amorphous Al2O3 with 7.2×10¹⁴ F atoms/cm², reaction Al* + F* + HBr(g) → AlBr* + HF(g) at a top Al atom (originally bonded to 2 O and 2 F), simulation cell with a 1.11 nm² cross-section parallel to the surface
functional: ωB97M-V//r2SCAN+rVV10
remark: not checked against measurements; one patch of a glass that a learned potential made; the surface is metastable, as it has a lower form
ligand-uptake reaction energy: 0.21 eV

amorphous HfO2 with 6.7×10¹⁴ F atoms/cm², reaction Hf(acac)3* + F* + Sn(acac)2(g) → Hf(acac)4* + SnF(acac)(g) at a top Hf atom (originally bonded to 5 F and 1 O), simulation cell with a 1.19 nm² cross-section parallel to the surface
functional: ωB97M-V//r2SCAN+rVV10
remark: not checked against measurements; a state may be metastable; crowded by its periodic images; one patch of a glass that a learned potential made; the surface is metastable, as it has a lower form
ligand-uptake reaction energy: -0.10 eV

5-coordinate surface site on α-AlF3(01-12), reaction AlI* + F* + HI(g) → AlI2* + HF(g) at a top Al atom (originally bonded to 5 F), simulation cell with a 1.92 nm² cross-section parallel to the surface
functional: ωB97M-V//r2SCAN+rVV10
remark: not checked against measurements; a state may be metastable
ligand-uptake reaction energy: 1.19 eV